First-principles data

We ran r²SCAN+rVV10 on AbA BcB-stacked Janus bilayer WSSe (S-W-Se/Se-W-S) (biaxially strained by +4%, stacking written from the bottom layer up, anion sites capitalized) (remark: not checked against measurements) and found that its interlayer charge transfer (electrons moved from the lower to the upper layer) is 1.49 ×10¹² cm⁻².